Computed values

β-gallium oxide, substitutional Fe on the Ga site, charge 0, spin 5/2, on the Ga site with 6 O at a mean 2.00 Å, about Cs symmetry, nucleus: Ga with 4 O at 1.83 to 1.86 Å, 3.34 Å from the atom with the most spin, mean of 2 alike / r2SCAN on HSE06 geometries / ⁶⁹Ga quadrupolar coupling constant CQ 15.6 MHz / Voronoi spin population of the atom 0.006 electrons